Simulation summary

According to r2SCAN+U, the praseodymium yttrium molybdenum oxide PrY15Mo16O48 (space group Cm) has a crystallographic density Dx of 6.31 g cm⁻³ and a decomposition energy (negative if stable) of 2 meV per atom. At the r2SCAN+rVV10 level, the strontium calcium fluoride Sr2CaF6 (space group P-3m1) shows a compression modulus of 81 GPa. At the r²SCAN level, YPdIn5 intermetallic (space group P4/mmm) shows a ΔHf of -0.51 eV/atom. According to HSEsol, the neodymium indium aluminum antimonide NdIn3Al8Sb12 (space group P1) (remark: 4f levels left out) has a computed band-gap energy of 1.60 eV. According to r²SCAN, the (011) face of yttrium germanide Y3Ge5 (space group Fdd2) has a specific surface energy of 0.92 J/m^2. According to HSEsol, the gallium aluminum antimonide GaAlSb2 (space group R3m) has a volume per atom of 28.4 Å3/atom. According to r²SCAN, Zn_i in Al3O3N (space group R-3m) (remark: with the framework broken) has a binding energy Eb of one inserted Zn atom of -8.59 eV. According to r²SCAN, Sc3Mg4Al intermetallic (space group Immm) has a volume per atom of 21.9 Å3/atom.